Computed values

Pt₃Ni₄Co₂ (C2/m, no. 12)
functional: SOGGA11
formation enthalpy: -0.08 eV atom⁻¹

tetragonal GaMn₃
functional: DFT (LDA)
formation enthalpy: -0.01 eV atom⁻¹

HfNbP2 (R3m)
functional: optB88-vdW
formation enthalpy: -1.03 eV atom⁻¹

Zn₃Cd₂O₅ (R3m, no. 160)
functional: MS-B86bl
remark: doubtful: it includes the strain energy of another functional's geometry
formation enthalpy: -1.05 eV atom⁻¹